β-gallium oxide (space group C2/m), Be-Li pair (Be_Ga–Li_Ga), charge -2, spin 1/2, on the Ga site with 4 O at a mean 1.84 Å and the Ga site with 6 O at a mean 2.00 Å, about C1 symmetry, nucleus: Ga with 4 O at 1.82 to 1.88 Å, 1.88 Å from the atom with the most spin | PBEsol on HSE06 geometries | nuclear quadrupole coupling constant (NQCC) of gallium-69 23.2 MHz | site spin magnetisation (Voronoi-cell integration) -0.005 electrons
wurtzite GaN (space group P63mc), B on Ga's site next to Mn on Ga's site, charge 0, spin 2, about C1 symmetry, nucleus: Ga with 4 N at 1.93 to 1.99 Å, 3.12 Å from the atom with the most spin | PBEsol on HSE06 geometries | nuclear quadrupole coupling constant (NQCC) of gallium-69 -7.10 MHz | site spin magnetisation (Voronoi-cell integration) 0.013 electrons